Q: What does LDA give for orthorhombic BiF₃ (bismuth trifluoride) (#63)?
A: The computed bandgap is 4.82 eV.

Q: What does TM give for orthorhombic Cu₃Ta₁₃ (#38) (on the lattice of Cu3Mo13)?
A: The computed bandgap is 0.00 eV.

Q: What does HSE06+D3 give for GeHF3 (P63) (at 8 GPa)?
A: The computed bandgap is 8.79 eV.

Task: estimate the AM05 result for zinc silicate phase II (at 2.5 GPa).
Answer: computed bandgap 2.89 eV
Measurements on Zn2SiO4 (willemite, R-3) at ambient pressure find a band gap of 5.4 eV.

Q: What does DD-r²SCANH give for triclinic C₁₄H₁₄N₄O₄ (#2)?
A: The computed bandgap is 4.86 eV.

Task: estimate the HSE06+D3 result for C18H12Br4 (P-1) (+1.2% biaxial strain in the (001) plane).
Answer: computed bandgap 2.24 eV

Task: estimate the HSEsol+SOC result for tetragonal Ir₈Ni (#139) (+1.5% uniaxial strain along [100]).
Answer: computed bandgap 0.00 eV

Q: What does HSE06@PBE give for monoclinic Al₈PAs₃Sb₄ (#5) (+1.5% uniaxial strain along [010])?
A: The computed bandgap is 1.82 eV.